First-principles data

At the GGA-PBEsol level, the (10-10) In5Bi surface (space group R32, no. 155) (9.9 Å thick layer) (remark: doubtful: the cells may differ in a second way, such as a distortion that only some of them made, so their differences needn't come from the stated change) shows an average DOS within approximately ±0.2 eV of the Fermi level of 0.389 states/eV per atom.